Relaxed structures from a DFT study of AlHF2 adsorbed on Al-terminated Ni2Al3(10-11)

They can include metastable forms and reference structures, such as a clean host or a free molecule. Learned potentials proposed many of the starting structures, and made any amorphous part.

A slab (Al61F2HNi30), relaxed in rev-vdW-DF2 with the first 50 atoms held:
94
Lattice="11.7163 0 0 -5.5533 10.3166 0 0 0 25" pbc="T T F"
Al 5.361 1.13 6
Al 1.908 3.193 6
Al -1.546 5.256 6
Al 6.716 7.32 6
Al 3.262 9.383 6
Al 2.685 0.572 6.107
Al 8.154 1.882 6.054
Al -0.769 2.635 6.107
Al 4.7 3.946 6.054
Al 7.493 4.698 6.107
Al 1.246 6.009 6.054
Al 4.039 6.762 6.107
Al -2.208 8.072 6.054
Al 0.585 8.825 6.107
Al 6.055 10.136 6.054
Ni 9.837 0.777 7.418
Ni 6.383 2.841 7.418
Ni 2.929 4.904 7.418
Ni -0.524 6.967 7.418
Ni -3.978 9.031 7.418
Ni 7.162 0.221 7.528
Ni 3.708 2.284 7.528
Ni 0.254 4.348 7.528
Ni -3.2 6.411 7.528
Ni 5.063 8.474 7.528
Al 2.598 0.427 8.839
Al -0.856 2.49 8.839
Al 7.407 4.553 8.839
Al 3.953 6.617 8.839
Al 0.499 8.68 8.839
Al 5.391 1.179 8.892
Al 8.184 1.932 8.946
Al 1.937 3.243 8.892
Al 4.73 3.995 8.946
Al -1.517 5.306 8.892
Al 1.276 6.059 8.946
Al 6.746 7.369 8.892
Al -2.178 8.122 8.946
Al 3.292 9.433 8.892
Al 6.085 10.185 8.946
Ni 7.074 0.074 10.257
Ni 3.62 2.138 10.257
Ni 0.166 4.201 10.257
Ni -3.287 6.264 10.257
Ni 4.975 8.328 10.257
Ni 0.945 1.582 10.366
Ni 9.207 3.645 10.366
Ni 5.753 5.708 10.366
Ni 2.299 7.771 10.366
Ni -1.155 9.835 10.366
Al 8.114 1.801 11.648
Al 4.651 3.858 11.637
Al -2.255 7.983 11.648
Al 5.996 10.051 11.627
Al 2.612 0.454 11.704
Al 1.976 3.291 11.735
Al 7.424 4.574 11.714
Al 1.186 5.922 11.671
Al 3.957 6.63 11.697
Al 0.502 8.687 11.713
Al 5.421 1.217 11.762
Al -0.827 2.544 11.757
Al -1.493 5.353 11.778
Al 6.768 7.411 11.765
Al 3.31 9.469 11.771
Ni 0.825 1.385 13.154
Ni 9.112 3.475 13.241
Ni 5.641 5.526 13.17
Ni 2.199 7.602 13.199
Ni -3.928 9.113 13.249
Ni -1.266 9.679 13.17
Ni 9.881 0.846 13.258
Ni 6.419 2.913 13.258
Ni 2.966 5.002 13.267
Ni -0.465 7.021 13.324
Al 7.987 1.617 14.427
Al 1.864 3.172 14.398
Al 4.518 3.686 14.409
Al 4.12 6.854 14.44
Al -2.332 7.878 14.427
Al 5.891 9.835 14.403
Al 2.695 0.643 14.459
Al 5.322 1.124 14.464
Al 7.474 4.718 14.465
Al -1.632 5.282 14.535
Al 6.772 7.265 14.467
Al 0.606 8.904 14.46
Al 3.239 9.372 14.476
Al -0.751 2.582 14.572
Al 1.188 5.869 14.555
F -1.443 5.133 16.441
F 1.106 5.59 16.399
Al 0.032 4.091 16.671
H 0.257 3.674 18.182

A slab (Al61F2HNi30), relaxed in rev-vdW-DF2 with the first 50 atoms held:
94
Lattice="11.7163 0 0 -5.5533 10.3166 0 0 0 25" pbc="T T F"
Al 5.361 1.13 6
Al 1.908 3.193 6
Al -1.546 5.256 6
Al 6.716 7.32 6
Al 3.262 9.383 6
Al 2.685 0.572 6.107
Al 8.154 1.882 6.054
Al -0.769 2.635 6.107
Al 4.7 3.946 6.054
Al 7.493 4.698 6.107
Al 1.246 6.009 6.054
Al 4.039 6.762 6.107
Al -2.208 8.072 6.054
Al 0.585 8.825 6.107
Al 6.055 10.136 6.054
Ni 9.837 0.777 7.418
Ni 6.383 2.841 7.418
Ni 2.929 4.904 7.418
Ni -0.524 6.967 7.418
Ni -3.978 9.031 7.418
Ni 7.162 0.221 7.528
Ni 3.708 2.284 7.528
Ni 0.254 4.348 7.528
Ni -3.2 6.411 7.528
Ni 5.063 8.474 7.528
Al 2.598 0.427 8.839
Al -0.856 2.49 8.839
Al 7.407 4.553 8.839
Al 3.953 6.617 8.839
Al 0.499 8.68 8.839
Al 5.391 1.179 8.892
Al 8.184 1.932 8.946
Al 1.937 3.243 8.892
Al 4.73 3.995 8.946
Al -1.517 5.306 8.892
Al 1.276 6.059 8.946
Al 6.746 7.369 8.892
Al -2.178 8.122 8.946
Al 3.292 9.433 8.892
Al 6.085 10.185 8.946
Ni 7.074 0.074 10.257
Ni 3.62 2.138 10.257
Ni 0.166 4.201 10.257
Ni -3.287 6.264 10.257
Ni 4.975 8.328 10.257
Ni 0.945 1.582 10.366
Ni 9.207 3.645 10.366
Ni 5.753 5.708 10.366
Ni 2.299 7.771 10.366
Ni -1.155 9.835 10.366
Al 8.103 1.797 11.631
Al 4.641 3.877 11.643
Al 6.023 10.05 11.643
Al 2.614 0.445 11.72
Al -0.835 2.522 11.715
Al 7.425 4.586 11.715
Al -1.481 5.366 11.708
Al 1.184 5.922 11.687
Al 3.961 6.639 11.72
Al -2.254 7.977 11.687
Al 5.406 1.234 11.752
Al 1.967 3.287 11.772
Al 6.77 7.416 11.772
Al 0.521 8.718 11.753
Al 3.333 9.472 11.752
Ni 0.832 1.404 13.194
Ni 9.08 3.432 13.181
Ni 5.651 5.525 13.194
Ni -0.475 7.05 13.244
Ni 2.202 7.598 13.192
Ni -1.261 9.666 13.192
Ni 9.912 0.858 13.252
Ni 6.419 2.945 13.251
Ni 2.928 5.023 13.329
Ni -3.873 9.086 13.329
Al -1.56 5.234 14.335
Al 5.324 1.146 14.439
Al 7.955 1.549 14.378
Al 4.503 3.683 14.406
Al 3.294 9.358 14.439
Al 5.917 9.838 14.406
Al 2.72 0.678 14.463
Al -0.763 2.688 14.479
Al 1.814 3.236 14.464
Al 7.537 4.729 14.479
Al 4.116 6.843 14.463
Al 6.798 7.258 14.464
Al 1.1 5.909 14.647
Al -2.227 7.895 14.646
Al 0.656 8.944 14.562
F 0.829 6.293 16.463
F -1.759 7.839 16.463
Al 0.072 7.967 16.83
H 0.157 8.107 18.409

A slab (Al61F2HNi30), relaxed in rev-vdW-DF2 with the first 50 atoms held:
94
Lattice="11.7163 0 0 -5.5533 10.3166 0 0 0 25" pbc="T T F"
Al 5.361 1.13 6
Al 1.908 3.193 6
Al -1.546 5.256 6
Al 6.716 7.32 6
Al 3.262 9.383 6
Al 2.685 0.572 6.107
Al 8.154 1.882 6.054
Al -0.769 2.635 6.107
Al 4.7 3.946 6.054
Al 7.493 4.698 6.107
Al 1.246 6.009 6.054
Al 4.039 6.762 6.107
Al -2.208 8.072 6.054
Al 0.585 8.825 6.107
Al 6.055 10.136 6.054
Ni 9.837 0.777 7.418
Ni 6.383 2.841 7.418
Ni 2.929 4.904 7.418
Ni -0.524 6.967 7.418
Ni -3.978 9.031 7.418
Ni 7.162 0.221 7.528
Ni 3.708 2.284 7.528
Ni 0.254 4.348 7.528
Ni -3.2 6.411 7.528
Ni 5.063 8.474 7.528
Al 2.598 0.427 8.839
Al -0.856 2.49 8.839
Al 7.407 4.553 8.839
Al 3.953 6.617 8.839
Al 0.499 8.68 8.839
Al 5.391 1.179 8.892
Al 8.184 1.932 8.946
Al 1.937 3.243 8.892
Al 4.73 3.995 8.946
Al -1.517 5.306 8.892
Al 1.276 6.059 8.946
Al 6.746 7.369 8.892
Al -2.178 8.122 8.946
Al 3.292 9.433 8.892
Al 6.085 10.185 8.946
Ni 7.074 0.074 10.257
Ni 3.62 2.138 10.257
Ni 0.166 4.201 10.257
Ni -3.287 6.264 10.257
Ni 4.975 8.328 10.257
Ni 0.945 1.582 10.366
Ni 9.207 3.645 10.366
Ni 5.753 5.708 10.366
Ni 2.299 7.771 10.366
Ni -1.155 9.835 10.366
Al -2.254 7.994 11.629
Al 2.614 0.442 11.697
Al 5.427 1.24 11.747
Al 8.107 1.798 11.676
Al -0.846 2.546 11.741
Al 1.964 3.285 11.746
Al 4.649 3.864 11.676
Al 7.388 4.522 11.706
Al 1.199 5.916 11.652
Al 3.997 6.652 11.741
Al 0.505 8.702 11.697
Al 3.316 9.477 11.746
Al 5.995 10.05 11.651
Al -1.492 5.356 11.754
Al 6.778 7.414 11.754
Ni 0.837 1.431 13.136
Ni 2.218 7.606 13.136
Ni 9.079 3.454 13.245
Ni 2.964 4.972 13.249
Ni 5.646 5.506 13.244
Ni -1.294 9.602 13.214
Ni 9.881 0.84 13.25
Ni -0.446 7.069 13.263
Ni -3.926 9.148 13.262
Ni 6.447 2.947 13.459
Al 7.77 5.161 14.348
Al -2.471 7.632 14.347
Al 2.727 0.739 14.424
Al 5.314 1.051 14.389
Al 1.728 3.256 14.43
Al -1.323 5.144 14.426
Al 6.511 7.463 14.426
Al 0.712 8.942 14.425
Al 3.401 9.255 14.429
Al 8.014 1.428 14.508
Al -0.804 2.578 14.542
Al 4.364 3.607 14.508
Al 1.187 5.889 14.474
Al 4.006 6.703 14.541
Al 5.978 10.026 14.473
Al 6.678 3.336 15.802
H 7.52 4.744 16.113
F 7.739 2.077 16.44
F 5.067 3.676 16.44

A slab (Al61F2HNi30), relaxed in rev-vdW-DF2 with the first 50 atoms held:
94
Lattice="11.7163 0 0 -5.5533 10.3166 0 0 0 25" pbc="T T F"
Al 5.361 1.13 6
Al 1.908 3.193 6
Al -1.546 5.256 6
Al 6.716 7.32 6
Al 3.262 9.383 6
Al 2.685 0.572 6.107
Al 8.154 1.882 6.054
Al -0.769 2.635 6.107
Al 4.7 3.946 6.054
Al 7.493 4.698 6.107
Al 1.246 6.009 6.054
Al 4.039 6.762 6.107
Al -2.208 8.072 6.054
Al 0.585 8.825 6.107
Al 6.055 10.136 6.054
Ni 9.837 0.777 7.418
Ni 6.383 2.841 7.418
Ni 2.929 4.904 7.418
Ni -0.524 6.967 7.418
Ni -3.978 9.031 7.418
Ni 7.162 0.221 7.528
Ni 3.708 2.284 7.528
Ni 0.254 4.348 7.528
Ni -3.2 6.411 7.528
Ni 5.063 8.474 7.528
Al 2.598 0.427 8.839
Al -0.856 2.49 8.839
Al 7.407 4.553 8.839
Al 3.953 6.617 8.839
Al 0.499 8.68 8.839
Al 5.391 1.179 8.892
Al 8.184 1.932 8.946
Al 1.937 3.243 8.892
Al 4.73 3.995 8.946
Al -1.517 5.306 8.892
Al 1.276 6.059 8.946
Al 6.746 7.369 8.892
Al -2.178 8.122 8.946
Al 3.292 9.433 8.892
Al 6.085 10.185 8.946
Ni 7.074 0.074 10.257
Ni 3.62 2.138 10.257
Ni 0.166 4.201 10.257
Ni -3.287 6.264 10.257
Ni 4.975 8.328 10.257
Ni 0.945 1.582 10.366
Ni 9.207 3.645 10.366
Ni 5.753 5.708 10.366
Ni 2.299 7.771 10.366
Ni -1.155 9.835 10.366
Al 4.667 3.859 11.643
Al 1.196 5.925 11.633
Al -2.267 8.005 11.645
Al 2.611 0.452 11.723
Al 8.109 1.786 11.688
Al -0.838 2.525 11.741
Al 7.423 4.57 11.717
Al 3.975 6.65 11.718
Al 0.515 8.71 11.713
Al 3.325 9.493 11.713
Al 5.992 10.044 11.69
Al 5.417 1.225 11.774
Al 1.977 3.282 11.751
Al -1.501 5.363 11.752
Al 6.777 7.41 11.77
Ni 9.893 0.865 13.239
Ni 0.847 1.411 13.184
Ni 9.099 3.481 13.19
Ni 5.642 5.529 13.189
Ni 2.18 7.56 13.183
Ni -1.255 9.651 13.205
Ni 6.488 2.897 13.329
Ni 3.002 4.982 13.252
Ni -0.485 7.076 13.26
Ni -3.978 9.146 13.316
Al 3.296 9.346 14.345
Al 1.946 3.164 14.437
Al 4.567 3.658 14.41
Al -1.584 5.277 14.438
Al 1.049 5.676 14.382
Al -2.41 7.81 14.411
Al 2.748 0.642 14.474
Al 5.43 1.078 14.469
Al -0.694 2.761 14.536
Al 7.53 4.81 14.458
Al 4.045 6.794 14.49
Al 6.613 7.371 14.462
Al 0.656 8.877 14.471
Al 8.128 1.69 14.634
Al 5.932 10.066 14.671
H 11.26 0.091 16.364
F 8.61 1.62 16.446
Al 10.451 1.683 16.739
F 10.573 1.73 18.401

A slab (Al61F2HNi30), relaxed in rev-vdW-DF2 with the first 50 atoms held:
94
Lattice="11.7163 0 0 -5.5533 10.3166 0 0 0 25" pbc="T T F"
Al 5.361 1.13 6
Al 1.908 3.193 6
Al -1.546 5.256 6
Al 6.716 7.32 6
Al 3.262 9.383 6
Al 2.685 0.572 6.107
Al 8.154 1.882 6.054
Al -0.769 2.635 6.107
Al 4.7 3.946 6.054
Al 7.493 4.698 6.107
Al 1.246 6.009 6.054
Al 4.039 6.762 6.107
Al -2.208 8.072 6.054
Al 0.585 8.825 6.107
Al 6.055 10.136 6.054
Ni 9.837 0.777 7.418
Ni 6.383 2.841 7.418
Ni 2.929 4.904 7.418
Ni -0.524 6.967 7.418
Ni -3.978 9.031 7.418
Ni 7.162 0.221 7.528
Ni 3.708 2.284 7.528
Ni 0.254 4.348 7.528
Ni -3.2 6.411 7.528
Ni 5.063 8.474 7.528
Al 2.598 0.427 8.839
Al -0.856 2.49 8.839
Al 7.407 4.553 8.839
Al 3.953 6.617 8.839
Al 0.499 8.68 8.839
Al 5.391 1.179 8.892
Al 8.184 1.932 8.946
Al 1.937 3.243 8.892
Al 4.73 3.995 8.946
Al -1.517 5.306 8.892
Al 1.276 6.059 8.946
Al 6.746 7.369 8.892
Al -2.178 8.122 8.946
Al 3.292 9.433 8.892
Al 6.085 10.185 8.946
Ni 7.074 0.074 10.257
Ni 3.62 2.138 10.257
Ni 0.166 4.201 10.257
Ni -3.287 6.264 10.257
Ni 4.975 8.328 10.257
Ni 0.945 1.582 10.366
Ni 9.207 3.645 10.366
Ni 5.753 5.708 10.366
Ni 2.299 7.771 10.366
Ni -1.155 9.835 10.366
Al 4.652 3.861 11.647
Al 1.189 5.924 11.626
Al -2.251 7.987 11.649
Al 6.005 10.053 11.639
Al 2.612 0.447 11.714
Al 8.099 1.793 11.671
Al -0.847 2.503 11.702
Al 7.411 4.566 11.71
Al 3.963 6.64 11.699
Al 3.333 9.478 11.74
Al 5.417 1.238 11.755
Al 1.96 3.283 11.77
Al -1.498 5.338 11.766
Al 6.772 7.411 11.766
Al 0.533 8.734 11.758
Ni 0.839 1.393 13.191
Ni 9.104 3.475 13.199
Ni 5.638 5.556 13.173
Ni -0.488 7.025 13.245
Ni 2.176 7.573 13.158
Ni -1.243 9.659 13.219
Ni 9.87 0.879 13.271
Ni 6.445 2.908 13.293
Ni 2.986 4.987 13.255
Ni -3.943 9.109 13.269
Al -0.694 2.727 14.444
Al 4.574 3.726 14.42
Al 1.077 5.702 14.398
Al 4.059 6.862 14.446
Al -2.363 7.823 14.434
Al 3.165 9.39 14.409
Al 5.846 9.85 14.404
Al 2.703 0.603 14.467
Al 5.331 1.128 14.495
Al 1.954 3.146 14.473
Al 7.506 4.769 14.461
Al -1.577 5.248 14.47
Al 6.693 7.306 14.469
Al 8.09 1.764 14.566
Al 0.574 8.722 14.589
H 5.452 1.012 16.248
F 7.966 1.515 16.412
Al 6.853 0.028 16.556
F 1.4 9.953 18.173
